DFT results

TDDFT on the F centre (PBE0, in an embedded cluster) gives LiF (Pnma) a TDDFT ⟨E_abs⟩ of the F center of 4.85 eV, a TDDFT transition energy of the lowest F-center sub-band of 4.66 eV and a F-centre absorption band splitting by time-dependent density functional theory of 0.30 eV.

TDDFT on the F centre (PBE0, in an embedded cluster) gives CaMg2F6 (P-31m) a TDDFT ⟨E_abs⟩ of the F center of 4.43 eV, a TDDFT transition energy of the lowest F-center sub-band of 4.14 eV and a F-centre absorption band splitting by time-dependent density functional theory of 0.83 eV.

TDDFT on the F centre (PBE0, in an embedded cluster) predicts that cubic Li2S has a TDDFT ⟨E_abs⟩ of the F center of 3.00 eV, a TDDFT transition energy of the lowest F-center sub-band of 3.00 eV and a F-centre absorption band splitting by time-dependent density functional theory of 0.00 eV.

TDDFT on the F centre (PBE0, in an embedded cluster) predicts that K3Mg2F7 (I4/mmm) has a TDDFT ⟨E_abs⟩ of the F center of 3.79 eV, a TDDFT transition energy of the lowest F-center sub-band of 3.64 eV and a F-centre absorption band splitting by time-dependent density functional theory of 0.46 eV.

TDDFT on the F centre (PBE0, in an embedded cluster) gives SrMgO2 (Pnma) a TDDFT ⟨E_abs⟩ of the F center of 4.05 eV, a TDDFT transition energy of the lowest F-center sub-band of 3.75 eV and a F-centre absorption band splitting by time-dependent density functional theory of 0.76 eV.